DFT results

Task: estimate the transition-state theory on r2SCAN+rVV10 result for bis(ethylcyclopentadienyl)manganese adsorbed on clean TiN(100) surface (1.16 nm² supercell) (remark: not checked against measurements; crowded by its periodic images; the adsorbed molecule has a nearly broken bond; the gas's spin state is unsure).
Answer: activation energy for molecular desorption from the Arrhenius equation at 250 °C 1.75 eV, base-10 logarithm of the Arrhenius A factor for non-dissociative desorption in s⁻¹ at 250 °C 20.2, decadic logarithm of the molecular desorption rate constant in s⁻¹ at 150 °C -0.7, decadic logarithm of the molecular desorption rate constant in s⁻¹ at 250 °C 3.3, decadic logarithm of the molecular desorption rate constant in s⁻¹ at 350 °C 6.0 and decadic logarithm of the molecular desorption rate constant in s⁻¹ at 450 °C 7.9

Q: What does ωB97M-V//r2SCAN+rVV10 give for diethylzinc adsorbed on a full inhibitor layer of (dimethylamino)trimethylsilane (bound by SiMe3(NMe2) + H* → SiC3H9* + C2H7N; 2.5 per nm²) on amorphous HfO₂ with 6.7 OH per 100 Å² of surface (1.19 nm² supercell) (remark: not checked against measurements; one patch of a glass that a learned potential made)?
A: The E_ads of the molecule (negative = bound) is -0.68 eV.

Task: estimate the r2SCAN+rVV10 result for the reaction Hf(NMe2)4 → C8H23HfN4* + H* (by C-H scission; Hf(NMe2)4 = tetrakis(dimethylamido)hafnium) at a full inhibitor layer of pentanenitrile (bound by BuCN → C5H8N* + ½ H2; 2.5 per nm²), less one molecule per cell, on clean ruthenium (0001) surface (1.57 nm² supercell) (remark: not checked against measurements; no path to this product was searched).
Answer: energy change of reaction from isolated reactants to adsorbed products -2.41 eV

Task: estimate the transition-state theory on r2SCAN+rVV10 result for HfCl4 adsorbed on a full inhibitor layer of 1,2-ethanedithiol (bound by ethanedithiol → C2H5S2* + ½ H2; 3.4 per nm²) on clean tungsten (110) surface (1.48 nm² supercell) (remark: not checked against measurements; it binds more strongly between the inhibitors; rates may be too high at low temperature; with estimated vibrations).
Answer: base-10 logarithm of the Arrhenius A factor for non-dissociative desorption in s⁻¹ at 250 °C 18.3

Task: estimate the transition-state theory on r2SCAN+rVV10 result for the reaction [C4H9S]* + Ru(EtCp)2 → EtCp* + [C4H9S]Ru(EtCp) (Ru(EtCp)2 = bis(ethylcyclopentadienyl)ruthenium) at a full inhibitor layer of butanethiol (bound by BuSH → C4H9S* + ½ H2; 5.9 per nm²), less one molecule per cell, on bare Cu(100) (1.01 nm² cell, gas at 10 Pa) (remark: not checked against measurements; a higher saddle may lie on the way; an inhibitor lifts off the surface, over an unknown barrier; crowded by its periodic images; from a constrained structure, not a true saddle; includes a rearrangement of the surface; the reference layer relaxed to a lower form; the separated products may be too high; the top may be a constrained point on the way into the layer; with estimated vibrations).
Answer: common logarithm of the net per-site reaction rate in s⁻¹ at 150 °C, competition from other reactions ignored -34.0, common logarithm of the net per-site reaction rate in s⁻¹ at 250 °C, competition from other reactions ignored -27.2 and common logarithm of the net per-site reaction rate in s⁻¹ at 350 °C, competition from other reactions ignored -22.8

Task: estimate the transition-state theory on r2SCAN+rVV10 result for the reaction RuCpEt(CO)2 → Ru(C5H5)(CO)2* + Et* (RuCpEt(CO)2 = dicarbonyl(cyclopentadienyl)(ethyl)ruthenium) on clean cobalt (0001) surface (supercell area 0.84 nm², p_gas = 10 Pa) (remark: this method missed its lab check on sticking probabilities; a lower path may exist; a structure isn't fully relaxed; with estimated vibrations).
Answer: log10(ν / s⁻¹) of the reaction out of the adsorbed state at 250 °C 13.3 and log k (base 10, k in s⁻¹) for the surface reaction from the adsorbed state at 250 °C 6.1

Task: estimate the transition-state theory on optB88-vdW//r2SCAN+rVV10 result for the reaction O-[C3H9Si]* + InCp → O-In* + [C3H9Si]C5H5 (InCp = (cyclopentadienyl)indium) at a full inhibitor layer of (dimethylamino)trimethylsilane (bound by SiMe3(NMe2) + H* → SiC3H9* + C2H7N; 2.7 per nm²), less one molecule per cell, on amorphous Al₂O₃ with 7.2 OH per 100 Å² of surface (supercell area 1.11 nm², p_gas = 10 Pa) (remark: not checked against measurements; one patch of a glass that a learned potential made; the slab has a lower form; with estimated vibrations).
Answer: log k (base 10, k in s⁻¹) for the surface reaction from the adsorbed state at 250 °C -10.2

Q: What does transition-state theory on optB88-vdW//r2SCAN+rVV10 give for MoF6 adsorbed on (0001)-oriented β-Si₃N₄ surface exposing 6.0 Si-H sites/nm² and 6.0 NH sites/nm² (supercell area 1.50 nm², p_gas = 10 Pa) (remark: not checked against measurements; includes a rearrangement of the surface; the adsorbed molecule has a nearly broken bond)?
A: The log10 of the equilibrium site occupancy (fraction of sites) by the intact molecule at 250 °C, neglecting reactions is -0.2.

Q: What does transition-state theory on rev-vdW-DF2//r2SCAN+rVV10 give for the reaction O-H* + Hf(NMe2)4 → O-Hf(NMe2)3* + HNMe2 (Hf(NMe2)4 = tetrakis(dimethylamido)hafnium) at a full inhibitor layer of bis(dimethylamino)dimethylsilane (bound by SiMe2(NMe2)2 + H* → SiC4H12N* + C2H7N; 2.8 per nm²), less one molecule per cell, on w-CoO(0001) with a bridging OH density of 5.7 × 10¹⁴ cm⁻² (Co native oxide model) (supercell area 1.40 nm², p_gas = 10 Pa) (remark: not checked against measurements; from a constrained structure, not a true saddle; this method nearly closes the oxide's gap; with estimated vibrations)?
A: The Arrhenius parameter Ea for the rate constant from the adsorbed state at 250 °C is 0.67 eV, the log k (base 10, k in s⁻¹) for the surface reaction from the adsorbed state at 250 °C is 3.4, the log10 of the reverse rate constant in s⁻¹ at 250 °C is 11.0 and the log10 of the reaction probability at 250 °C is -9.9.

Task: estimate the r2SCAN+rVV10 result for the reaction O-H* + RuCp2 → O-Ru(C5H5)* + CpH (RuCp2 = bis(cyclopentadienyl)ruthenium) on Si(100)-(2×1), with one OH and one H on each dimer, and every OH on the same side of the row (1.18 nm² cell) (remark: this method missed its lab check on barriers).
Answer: activation energy from the adsorbed state 2.21 eV and ETS − E(separated reactants) 1.34 eV

Q: What does transition-state theory on r2SCAN+rVV10 give for MoCl5 adsorbed on a full inhibitor layer of (dimethylamino)dimethyl(3,3,3-trifluoropropyl)silane (bound by SiMe2(C2H4CF3)(NMe2) + H* → SiC5H10F3* + C2H7N; 2.1 per nm²) on amorphous SiO2 with 4.1 OH per nm² (1.45 nm² cell, gas at 10 Pa) (remark: not checked against measurements; one patch of a glass that a learned potential made; the slab has a lower form; with estimated vibrations)?
A: The log10 of the equilibrium site occupancy (fraction of sites) by the intact molecule at 400 °C, neglecting reactions is -8.8.

Q: What does transition-state theory on rev-vdW-DF2//r2SCAN+rVV10 give for MoO2Cl2 adsorbed on a full inhibitor layer of iodoethane (bound by EtI → C2H5* + I*; 2.6 per nm²), less one molecule per cell, on clean molybdenum (110) surface (1.54 nm² supercell) (remark: not checked against measurements; its electronic state is in doubt; with estimated vibrations)?
A: The activation energy for molecular desorption from the Arrhenius equation at 400 °C is 3.19 eV, the decadic logarithm of the molecular desorption rate constant in s⁻¹ at 250 °C is -12.6, the decadic logarithm of the molecular desorption rate constant in s⁻¹ at 400 °C is -5.7 and the decadic logarithm of the molecular desorption rate constant in s⁻¹ at 550 °C is -1.4.

Task: estimate the HSE06-D3(BJ)//r2SCAN+rVV10 result for bis(ethylcyclopentadienyl)ruthenium adsorbed on a full inhibitor layer of aniline (bound by aniline + OH* → C6H6N* + H2O; 4.3 per nm²) on amorphous InGaZnO₄ with 6.9 OH per 100 Å² of surface (1.16 nm² supercell) (remark: not checked against measurements; one patch of a glass that a learned potential made; the slab has a lower form).
Answer: E_ads of the molecule (negative = bound) -0.82 eV

Task: estimate the transition-state theory on optB88-vdW//r2SCAN+rVV10 result for the reaction Ge-H* + SnCl4 → Ge-SnCl3* + HCl on 2×1-reconstructed Ge(100) with both atoms of each dimer terminated by one H apiece (supercell area 1.28 nm², p_gas = 10 Pa) (remark: r2SCAN+rVV10 missed its lab check on sticking probabilities; an approximate top, which may be no true saddle).
Answer: log k (base 10, k in s⁻¹) for the surface reaction from the adsorbed state at 250 °C 4.2

Q: What does HSE06-D3(BJ)//r2SCAN+rVV10 give for the reaction Ge-H* + MoOCl4 → Ge-Cl* + MoHOCl3 on Si0.5Ge0.5(100), with OH on each dimer's Si and H on its Ge, on alternate sides of the row (1.22 nm² cell) (remark: r2SCAN+rVV10 missed its lab check on barriers; one random arrangement of the alloy)?
A: The ETS − E(separated reactants) is -0.85 eV.